First-principles data

amorphous Ga2O3, Ga atom (bonded to 5 O; 3.49 Å from the defect) at an O vacancy holding one H (charge -1; as H on metal; the missing O was bonded to 3 Ga; nearest metals Ga at 1.6 Å, Ga at 1.6 Å, Ga at 2.1 Å, Ga at 3.3 Å and Ga at 3.4 Å)
functional: LAK on r2SCAN geometries
remark: such values missed their lab check; a learned potential made the glass; metals trap two of the electrons, and in HSE06 such forms are almost never as stable as charge +1
⁷¹Ga NMR quadrupolar coupling parameter C_Q: 10.0 MHz